{"compound": "clean Si(100)-p(2×2) with buckled dimers", "system": "Cl atom (bonded to Si of the surface) of reacted SiH2Cl2 (split into ClH2Si (on Si) and Cl (on Si)), surface coverage 0.85 nm⁻²", "method": "r²SCAN+rVV10", "remark": "other products may be lower", "d(Cl–Si_surf) [Å]": 2.08, "height along the surface normal, measured from the adsorbate-free slab's topmost heavy atom [Å]": 1.7}